crystal, symmetry, functional, remark, density [g/cm³], experimental value
Bi2Te3, C2/m, r2SCAN+rVV10, elastically unstable, 7.68, "Bi2Te3 (tetradymite, R-3m): density = 7.73 g/cm³"